First-principles data

wurtzite-stannite Li₂CdGeS₄, neutral vacant Cd site, 32-atom cell | TASK | total spin magnetic moment of the cell 2 μ_B | largest local magnetic moment (spin contribution) 0.509 μ_B
trigonal KPbIrH₆ (space group P3m1, trigonal), Sn replacing Ir, 12.5% Sn | PBEsol (remark: doubtful) | total spin magnetic moment of the cell 0.500 μ_B | largest local magnetic moment (spin contribution) 0.019 μ_B
tetragonal CaVF₄ (space group I4₁md, tetragonal), Br replacing F (next to 1 Ca and 2 V), 1 in 16 | MVS | total spin magnetic moment of the cell 11.99 μ_B | largest local magnetic moment (spin contribution) 2.755 μ_B
Ga4Al3N5P2 (space group Cm), Hg substituting for Ga (site 3 of 4), 1 in 8 | r2SCAN+D3(BJ) (remark: doubtful) | total spin magnetic moment of the cell 0.375 μ_B | largest local magnetic moment (spin contribution) 0.060 μ_B
Ag2CdSiS4 (space group Pmn21), Ta substituting for Cd, 1 in 4 | LDA (remark: doubtful) | total spin magnetic moment of the cell 0.150 μ_B | largest local magnetic moment (spin contribution) 0.042 μ_B
monoclinic Mg₃Cd₃SSe₅ (space group Cm, monoclinic), Bi replacing Mg (site 2 of 3), 1 in 9 | PBEsol+SOC (remark: doubtful: the moment doesn't fit the electron count, so bands are partly filled on this k-mesh) | total spin magnetic moment of the cell 0.730 μ_B | largest local magnetic moment (spin contribution) 0.239 μ_B | highest atom-resolved orbital moment mL in absolute value 0.104 μ_B
beta-BeO, Au replacing Be, 1 in 32 | r2SCAN | total spin magnetic moment of the cell 1 μ_B | largest local magnetic moment (spin contribution) 0.452 μ_B
LiAgAl2Se4 (space group I-4), neutral Ag-on-Al antisite (site 1 of 2), 32-atom cell | MS0 | total spin magnetic moment of the cell 1.999 μ_B | largest local magnetic moment (spin contribution) 0.241 μ_B